Simulation summary

Formula, Case, Theory, Remark, Result
gaseous SiHFI2⁺, "doublet, cation of: fluorodiiodosilane", ωB97X-D3(BJ), -, θ(H–Si–I) 116 deg; θ(I–Si–I) 83 deg
gaseous Ti(OMe)4(NMe3), -, PBE0-D3(BJ), -, "shortest Ti-O distance, centre to ligand 1.821 Å; longest Ti-O bond length, centre to ligand 1.831 Å; R(Ti-N), central atom-ligand 2.377 Å; intrinsic atomic orbital charge on the central Ti 1.53 e; q_Bader(Ti), central atom 2.33 e"
"antipolar orthorhombic (Pbca) HfO2 with Zr on 75% of the cation sites, with the dopants filling adjacent cation planes in turn, normal to the polar phase's b axis", "stress-free, Zr24Hf8O64 cell", LDA, -, minimum pseudocubic lattice parameter 4.977 Å; intermediate-length cell edge in the pseudocubic setting 5.023 Å; longest pseudocubic lattice parameter 5.202 Å
layered hexagonal (held flat) AlN with B on 2.08% of the cation sites, "stress-free, one quasi-random Al47BN48 cell", LDA, not checked against measurements, lattice constant a 3.257 Å; c-axis length 4.126 Å
gaseous GeH2Cl2, name: dichlorogermane, PBE0-D3(BJ)//ωB97X-D3(BJ), -, IE_v 11.12 eV
In-site Bi in free-standing InSe single layer, -, r2SCAN+rVV10, "a lower bound, as the guest's own compounds aren't counted; not checked against measurements", "formation energy of the neutral defect (In-rich, Bi from solid Bi) 1.81 eV; formation energy of the neutral defect (Se-rich, Bi from solid Bi) 0.61 eV"
gallium(III) nitride (GaN), "iridium in an interstitial position, overall spin moment 0 μB when the defect charge is +3, 1 μB when it is +2, metastable arrangement when it is +2", HSE06, one charge is never the lowest (negative U), charge-state transition level (+3/+2) referenced to the VBM 1.69 eV; charge-state transition level (+3/+2) under the CBM 1.53 eV
decomposition of adsorbed Al(N(CH3)2)Cl2 to adsorbed AlCl2 and N(CH3)2 on aluminum-terminated Al3Ta(110), -, rev-vdW-DF2, -, d(Al–N) at the transition state for the bond being cleaved 2.94 Å; magnitude of the TS imaginary frequency with the slab atoms held fixed 177 1/cm; net charge on the adsorbate at the saddle point (Bader partitioning) -1.19 e; E_ZPE(TS) − E_ZPE(IS) -0.05 eV
gas-phase dissociative electron attachment e⁻ + HNEt2 → NEt2⁻ + H, parent molecule: diethylamine, ωB97M-V//ωB97X-D3(BJ), not checked against measurements, thermochemical reaction threshold ΔE(0 K) 3.27 eV
"Hf0.5Zr0.5O2 in the tetragonal P42/nmc structure with Ca replacing 3.12% of the cations, charge-balanced by vacancies on 1.56% of the O sites", "in-plane lattice fixed to the polar phase's (111) plane at -2% biaxial strain, most stable orientation of this phase, one Zr16Hf15CaO63 special quasirandom structure", r2SCAN+rVV10, "this method missed its lab check; the tetragonal cell is distorted, and is tetragonal only on average", "mean strain-clamped static permittivity, electronic plus ionic 27.6; clamped out-of-plane static dielectric constant, with the fourfold axis tilted about 55° from the normal 28.9; ε_min^S (static, smallest principal value) 21.3; intermediate principal clamped static permittivity ε^S 30.3; greatest principal value of the static relative permittivity tensor at zero strain change 31.2"
full-Heusler LuPd2Sn, -, PBEsol + Boltzmann transport with electron-phonon scattering, the same calculation in r2SCAN missed its lab check on Hall coefficients for a constant mean free path, "ordinary R_H at 295 K (low-field limit, negative if electron-like) 7.01 ×10⁻¹⁰ m³/C; lattice-scattering-limited Hall mobility at 295 K 16 cm² V⁻¹ s⁻¹"
silicon (Si), "pair made of a substitutional carbon atom and a substitutional zinc atom, charge 0, spin 1, about C3v symmetry, nucleus: Si with 3 Si at 2.35 Å and 1 Zn at 2.55 Å, with the most spin, mean of 3 alike", DD-PBE0 on HSE06 geometries, -, integrated spin magnetization in the atom's Voronoi volume 0.232 electrons